Simulation summary

As on Ta's site in B-Ta2O5 (C2/c) was studied in r²SCAN (remark: this charge state isn't settled), where its Bader charge of the As atom in charge state +2 equals 2.88 e.
The point defect As(S) in ordered ZnSe0.25S0.75 (P-43m, No. 215) (alloy with an ordered atomic arrangement) was studied in r²SCAN, where its Bader charge of the As atom in charge state +1 equals -0.43 e and its Bader charge of the As atom in charge state -1 equals -0.85 e.